HSE06 hybrid DFT run on zincblende Ge₀.₅Si₀.₅, interstitial Ag (Agᵢ) (remark: a lower state may be missing; this method missed its lab check) finished: highest stable charge = 1 e, lowest stable charge = 0.00 e
HSE06 hybrid DFT run on InP, Si dopant on an In site (SiIn) (remark: this method missed its lab check) finished: highest stable charge = 1 e, lowest stable charge = 0.00 e
r2SCAN with HSE06 band edges run on cubic Sc2O3 in Ia-3, interstitial B (remark: a lower state may be missing) finished: highest stable charge = 3 e, lowest stable charge = -1 e
r2SCAN with HSE06 band edges run on GaP, interstitial W (Wᵢ) (remark: a lower state may be missing) finished: highest stable charge = 2 e, lowest stable charge = 0.00 e
DD-RSH-CAM run on wurtzite CdSe in P6₃mc, #186, interstitial F (Fᵢ) (remark: a lower state may be missing; this method missed its lab check) finished: highest stable charge = 1 e, lowest stable charge = -1 e
r2SCAN with HSE06 band edges run on AlAs, Be dopant on an Al site (BeAl) (remark: this method missed its lab check) finished: highest stable charge = 0.00 e, lowest stable charge = -1 e
r2SCAN with HSE06 band edges run on rutile F₂Mg in P4₂/mnm, #136, interstitial H (Hᵢ) (remark: a further charge may be stable) finished: highest stable charge = 1 e, lowest stable charge = -1 e
r2SCAN with HSE06 band edges run on cubic O₃SrTi, interstitial Ru (Ruᵢ) (remark: a lower state may be missing; a further charge may be stable) finished: highest stable charge = 4 e, lowest stable charge = 0.00 e
r2SCAN with HSE06 band edges run on sinoite (N₂OSi₂), interstitial Ta (Taᵢ) (remark: a lower state may be missing; a charge may not be stable; the carriers may be the host's own; a further charge may be stable) finished: highest stable charge = 4 e
DD-RSH-CAM run on molybdenite (MoS₂) in P6₃/mmc, #194, Fe dopant on a Mo site (FeMo) (remark: this method missed its lab check) finished: highest stable charge = 0.00 e, lowest stable charge = -2 e
DD-RSH-CAM run on tetragonal O₃PbTi in P4mm, #99, Sn dopant on a Pb site (SnPb) finished: highest stable charge = 2 e, lowest stable charge = 0.00 e
HSE06 hybrid DFT run on monoclinic Ga₂O₃, interstitial Li (Liᵢ) (remark: a lower state may be missing; this method missed its lab check) finished: highest stable charge = 1 e, lowest stable charge = 0.00 e
DD-RSH-CAM run on ferroelectric orthorhombic O₂Zr, Cr dopant on a Zr site (CrZr) (remark: this method missed its lab check) finished: highest stable charge = 1 e
HSE06 hybrid DFT run on triclinic ordered GeSe₀.₇₅S₀.₂₅ in P1̄, #2, Cu dopant on a Ge site (CuGe), ordered alloy, 2i site coordinated by 1 S and 2 Se, mean distance 2.53 Å (remark: this method missed its lab check) finished: highest stable charge = 0.00 e, lowest stable charge = -1 e
HSE06 hybrid DFT run on alpha-SnO in P4/nmm, W on Sn's site (remark: a further charge may be stable; this method missed its lab check) finished: highest stable charge = 2 e, lowest stable charge = 0.00 e
dielectric-dependent range-separated hybrid r2SCAN run on interstitial N inside the layer in free-standing monolayer ZrNCl (β) (remark: a further charge may be stable) finished: highest stable charge = 2 e, lowest stable charge = -1 e
DD-RSH-CAM run on m-HfO₂, Si dopant on a Hf site (SiHf) (remark: the carriers may be the host's own; a charge may not be stable; a further charge may be stable) finished: highest stable charge = 4 e
r2SCAN with HSE06 band edges run on B-Nb₂O₅, interstitial Ta (Taᵢ) (remark: a lower state may be missing; a further charge may be stable; the guest may have taken a host atom's site) finished: highest stable charge = 5 e
HSE06 hybrid DFT run on monoclinic ordered Ga₀.₁₂₅Al₀.₈₇₅N in Cm, #8, Sb dopant on an Al site (SbAl), ordered-alloy cell, site 4b, N coordination number 4, mean interatomic distance to these N atoms 1.89 Å (remark: a further charge may be stable) finished: highest stable charge = 2 e, lowest stable charge = -2 e
HSE06 hybrid DFT run on diamond-cubic Ge in Fd-3m, B on Ge's site (remark: this method missed its lab check) finished: highest stable charge = 0.00 e, lowest stable charge = -1 e
DD-RSH-CAM run on 4H-CSi, Ta dopant on a C site (TaC), 2a site, CN = 4 (Si), d_avg = 1.89 Å (remark: a further charge may be stable) finished: highest stable charge = 3 e, lowest stable charge = -1 e
r2SCAN with HSE06 band edges run on orthorhombic ordered Hf₀.₅Zr₀.₅O₂ in Cmmm, #65, Ti dopant on a Hf site (TiHf) (remark: a further charge may be stable; this method missed its lab check) finished: highest stable charge = 0.00 e
DD-RSH-CAM run on diamond (C), interstitial Ti (Tiᵢ) (remark: a lower state may be missing; this method missed its lab check) finished: highest stable charge = 2 e, lowest stable charge = -2 e
DD-RSH-CAM run on orthorhombic Sb2Se3 in Pnma, P on Sb's site, on the 4c site with 6 Se neighbours at a mean 2.95 Å (remark: a charge may not be stable; a further charge may be stable) finished: highest stable charge = 2 e, lowest stable charge = -2 e